Calculated properties

Task: estimate the HSE06 with spin-orbit coupling where it matters, at 300 K result for Al$_4$Ge$_3$O$_{12}$ (space group P2$_1$2$_1$2, No. 18) (carriers: electrons).
Answer: electron density-of-states effective mass (HSE06) 0.40 m_0

Q: What does r²SCAN+rVV10 give for ordered Mg$_{0.5}$Zn$_{0.5}$As (space group C2/m, No. 12)?
A: The volume is 19.8 Å^3/atom.

Q: What does r²SCAN+rVV10 give for Sr$_5$Bi$_2$Te$_2$ (space group R3, No. 146)?
A: The E$_f$ is -1.51 eV/atom.

Q: What does DFT-r2SCAN give for Zr$_2$Re$_7$N$_{14}$ (space group Ama2, No. 40)?
A: The modulus of rigidity (G) is 111 GPa and the Young modulus is 286 GPa.

Task: estimate the the study of a defect (r²SCAN+rVV10, against HSE06's band edges) result for the H$_\text{i}$ defect in Ga$_5$As$_3$S$_3$ (space group Pmm2, No. 25).
Answer: ΔE$_f$ of the defect at midgap under optimal growth conditions for its formation 0.89 eV

Q: What does DFT-HSE06 give for RbSi5P3 (space group Pmmn)?
A: The computed smallest direct band-gap energy E$_g$,dir is 0.91 eV.

Task: estimate the r²SCAN+D4 result for Nb$_7$S$_2$ (space group I4/mmm, No. 139).
Answer: modulus of rigidity (G) 35 GPa and Young modulus 96 GPa

Q: What does r²SCAN+rVV10 give for Nb3Sb2Te5 (space group Pn-3m)?
A: The bulk modulus is 102 GPa.

Task: estimate the DFT-r2SCAN result for ScHf$_6$N$_8$ (space group Fm$\bar{3}$m, No. 225).
Answer: modulus of rigidity (G) 185 GPa and Young modulus 447 GPa

Q: What does DFT-r2SCAN give for Gd$_3$Bi$_3$Cd$_2$TeO$_{13}$ (space group C2/m, No. 12)?
A: The ρ is 7.09 g/cm3, the decomposition energy (negative if stable) is 62 meV/atom and the crystal binding energy relative to isolated atoms is 4.82 eV/atom.

Q: What does DFT-r2SCAN give for the (10$\bar{1}$2) surface of HfTi$_2$SbN$_2$ (space group P6$_3$/mmc, No. 194)?
A: The vacuum work function is 3.34 eV.

Q: What does DFT-r2SCAN give for ThHfN2 (space group R-3m)?
A: The volume is 14.1 Å^3/atom.

Q: What does DFT-r2SCAN give for Sc$_2$SnS$_4$ (space group Cmcm, No. 63)?
A: The bulk modulus is 63 GPa.

Task: estimate the DFT-r2SCAN result for the (01-12) surface of Cd3SiO5 (space group R3m).
Answer: specific surface energy 0.86 J m-2

Q: What does RPBE give for the (0 1 1) surface of Pt$_8$AlGe$_7$ (space group Pm, No. 6) (slab: large)?
A: The E$_{ads}$(O) from RPBE is 0.41 eV, the RPBE adsorption energy of CO is -0.56 eV and the RPBE-calculated ΔE$_{ads}$(O) − ΔE$_{ads}$(CO) is 0.97 eV.

Task: estimate the the study of a defect in HSE06 (with r²SCAN's lattice and size correction) result for O on N's site in InAl2N3 (space group P61).
Answer: E$_C$ − E$_D$ for O (HSE06) 0.06 eV, acceptor transition level of the defect above the valence band maximum (HSE06) 3.17 eV and ionisation energy of the defect's deepest level with respect to the nearer band edge (HSE06) 0.06 eV

Task: estimate the DFT-HSE06 result for PbP$_2$N$_4$ (space group Pna2$_1$, No. 33).
Answer: computed E$_g$ 4.03 eV

Q: What does DFT-r2SCAN give for the (10$\bar{1}$0) surface of La$_7$YGa$_8$O$_{24}$ (space group R32, No. 155)?
A: The specific surface energy is 1.42 J m-2.

Task: estimate the DFT-r2SCAN result for TiF$_2$ (space group Pnma, No. 62).
Answer: largest atomic magnetic moment 1.35 Bohr magnetons, saturation magnetization 0.00 T and magnetic energy difference ΔE = E$_{other}$ − E$_{FM}$ (lowest-energy other order) -12 meV per magnetic atom

Task: estimate the DFT-r2SCAN result for Li$_6$Ca$_3$MgP$_2$N$_8$ (space group P1, No. 1).
Answer: computed E$_g$ 3.44 eV

Q: What does r²SCAN+rVV10 give for SiAsSe (space group Pnna, No. 52)?
A: The magnetic moment per atom is 0.00 Bohr magnetons per atom.

Q: What does DFT-r2SCAN give for Nb$_2$MoB$_6$ (space group P6/mmm, No. 191)?
A: The modulus of rigidity (G) is 191 GPa and the Young modulus is 470 GPa.

Task: estimate the DFT-r2SCAN result for the (1 0 1) surface of Ag$_2$GaO$_4$ (space group I4$_1$/amd, No. 141).
Answer: vacuum work function 5.81 eV

Q: What does DFT-r2SCAN give for Ni$_5$GeSb (space group Cmcm, No. 63)?
A: The volume is 13.8 Å^3/atom.

Q: What does DFT-r2SCAN give for SrCo2Ga5 (space group Immm)?
A: The E$_f$ is -0.29 eV/atom.

Task: estimate the DFT-r2SCAN result for Ga$_3$SeS$_2$ (space group Cm, No. 8) (no spin).
Answer: E$_f$ -0.74 eV/atom

Task: estimate the r²SCAN+rVV10 result for NiPtTe$_2$ (space group R3m, No. 160).
Answer: modulus of rigidity (G) 24 GPa and Young modulus 63 GPa

Q: What does DFT-r2SCAN give for NaLiCdGeO4 (space group Pc)?
A: The ρ is 4.46 g/cm3, the decomposition energy (negative if stable) is 10 meV/atom and the crystal binding energy relative to isolated atoms is 4.20 eV/atom.

Q: What does learned potential, on a structure that it relaxed and DFT didn't give for the (110) surface of Y3Ni4Sn13 (space group Pm-3n) (slab: large)?
A: The H adsorption energy from a machine-learned potential (geometry optimized with that potential, not DFT) is -0.03 eV, the S adsorption energy from a machine-learned potential (geometry optimized with that potential, not DFT) is -1.71 eV and the ΔΔE_ads(H − S) with both relaxation and energies from a machine-learning interatomic potential and no DFT relaxation is 1.69 eV.

Task: estimate the DFT-r2SCAN result for the (001) surface of Ca24Sn3XeO32 (space group P4/mmm).
Answer: specific surface energy 0.56 J m-2

Task: estimate the DFT-r2SCAN result for SrLa4NiS4 (space group Cmcm).
Answer: magnetic moment per atom 0.00 Bohr magnetons per atom

Task: estimate the r²SCAN, harmonic result for Sc$_5$Pt$_{26}$Te$_{10}$ (space group I4, No. 79).
Answer: min. optical phonon freq. at Γ (DFT-r2SCAN, neg. if imag.) 46 cm^-1, r2SCAN maximum zone-center phonon frequency without the nonanalytic correction 255 cm^-1, DFT (r2SCAN) frequency of the lowest-lying period-doubling lattice mode (imaginary taken as negative) 14 cm^-1, r2SCAN most negative phonon frequency (0 if no imaginary modes) 0 cm^-1, highest r2SCAN phonon frequency 263 cm^-1 and first moment of the normalized r2SCAN phonon density of states 133 cm^-1